Within DFT-LDA, the Ni-doped Σ9 (221)[1-10] symmetric tilt grain boundary in fcc Rh (Rh-site substitution, solute areal density 4.62 nm⁻²) (remark: the functionals differ on the solute's moment) is found to have a magnetic moment of the Ni solute of 0.00 Bohr magnetons.